L12 Zn₃Nb (111) was studied in RPA, on RPBE's structures, where its adsorption energy of CO in the RPA equals -1.76 eV. InScTe₃ (space group P3m1) was studied in r2SCAN+rVV10, where its formation energy equals -0.9 eV per atom. Within r²SCAN, Hg2Ir2O7 (space group Fd-3m) (remark: the magnetic order is undecided) is found to have a net magnetic moment of 0.1 μB per atom. HfGe₂O₆ (311) (space group Pbcn) was studied in r²SCAN, where its surface energy equals 1.3 J/m². cubic perovskite FeSrO₃ was studied in r2SCAN+U, where its shear modulus equals 102 GPa and its Young's modulus equals 255 GPa. PbBi2Se4 (space group R-3m) was studied in r2SCAN+rVV10, where its net magnetic moment equals 0.0 μB per atom. The (001) surface of Cu2MgGeTe3S (space group Cm) was studied in band alignment (HSE06, as a correction to r2SCAN+rVV10), where its margin for making hydrogen at pH 7 by HSE06 equals 0.12 eV, its margin for making oxygen at pH 7 by HSE06 equals -0.15 eV and its limiting margin for splitting neutral water by HSE06 at the most stable face equals -0.15 eV. Sn₄AgSe₈ (10-17) (space group R-3m) was studied in RPBE, where its surface energy equals 0.1 J/m². Within r²SCAN, the (11-1) surface of V5Te8 (space group C2/m) is found to have a work function of 5.1 eV. AlIn₃As₄ (space group I-42m) was studied in r2SCAN+rVV10, where its volume equals 27 Å³ per atom. MoRa₃N₄ (space group Pbca) was studied in r²SCAN, where its density equals 7.44 g/cm³, its energy above competing phases equals -58 meV/atom and its cohesive energy equals 4.57 eV/atom. TiZr₅N₆ (space group C2/m) was studied in r²SCAN, where its bulk modulus equals 263 GPa. Within HSE06, CoBa₂O₄ (space group P2₁/c) is found to have a calculated band gap of 3.1 eV. Within r2SCAN+rVV10, NbTe₃ (201) (space group P2₁/m) is found to have a surface energy of 0.2 J/m². Within HSEsol, Bi₈Ag₇LiK₈Cl₄₀ (space group C2) is found to have a volume of 31 Å³ per atom. Within r2SCAN+rVV10, Co₃Fe₃Si₂ (space group R3m) is found to have a formation energy of -0.4 eV per atom. Within r²SCAN, ZrLa₂O₅ (11-2) (space group C2/c) is found to have a surface energy of 0.8 J/m². Within HSE06, CuPt-ordered GaInP₂ is found to have a calculated band gap of 1.5 eV. As measured, GaInP2 (R3m) has a band gap of 1.8 eV (CuPt-ordered, 298 K, spontaneously ordered sample, approximate value). BeCd₄Te₅ (210) (space group I-4) was studied in r²SCAN, where its ionization potential equals 5.5 eV. InCdAgS₃ (space group C222₁) was studied in HSE06+D3, where its net magnetic moment equals 0.0 μB per atom. Within the study of adsorption in HSE06 (starting from r2SCAN's structures), Ti₄C₃N (01-18) (space group R-3m) is found to have an adsorption energy of H by HSE06 of -0.329 eV. Within vdW-DF3-opt2, tetradymite-type Sb₂Te₂Se is found to have a net magnetic moment of 0.0 μB per atom. Y₂₇GeN₂₆ (space group Fm-3m) was studied in r2SCANh, where its density equals 5.83 g/cm³ and its energy above competing phases equals 82 meV/atom. Au₃Nb₂ (space group I4/mmm) was studied in r²SCAN, where its density equals 14.78 g/cm³, its energy above competing phases equals 35 meV/atom, its cohesive energy equals 4.77 eV/atom and its states at Fermi level equals 0.66 per eV per atom. Within the study of adsorption in HSE06 (starting from r2SCAN+rVV10's structures), URbBr₆ (11-20) (space group R-3) is found to have an adsorption energy of CO by HSE06 of -0.09 eV. FePaSb₂ (space group P4/nmm) was studied in r2SCAN+rVV10, where its shear modulus equals 50 GPa and its Young's modulus equals 127 GPa. Within r²SCAN, NiLa₂O₄ (space group Cmce) is found to have a formation energy of -3.0 eV per atom. defect chalcopyrite Ga₂HgSe₄ was studied in r2SCAN+rVV10, where its calculated least direct gap equals 1.41 eV. In experiments on it, the smallest direct gap is 1.95 eV (thiogallate, 300 K, optical). Within r2SCAN+rVV10, In₂Au₂TeSe₃ (space group C2) is found to have a volume of 28 Å³ per atom. C12TeF10 (space group P21) was studied in r²SCAN, where its bulk modulus equals 6 GPa. Co₄Mn₃Si (space group I4/mmm) was studied in r²SCAN, where its formation energy equals -0.3 eV per atom. Within r²SCAN, CuAl2-type In₂Ag (321) (remark: perhaps lowered by a distortion) is found to have a surface energy of 0.6 J/m².